DFT results

crystal & symmetry & system & functional & result \\
\hline
orthorhombic VGaCs$_4$P$_4$ & I222 & - & SevenNet-0 (machine-learned potential) & atomic volume 34.7 A^3/atom \\
orthorhombic Al$_6$NbTa & Cmmm & (010) in-plane biaxial strain of -2.25% & LAK & N(E) within ~0.2 eV of E$_F$ 0.116 states/eV per atom \\
tetragonal Ti$_2$SnSrO$_6$ & P4/mmm & - & MACE-MPA-0 (machine-learned potential) & atomic volume 12.3 A^3/atom \\
trigonal CuCo$_2$ & P$\bar{3}$m1 & (0001) in-plane biaxial strain of +1.5% & PBEsol & total magnetic moment per atom 1.07 μ_B/atom \\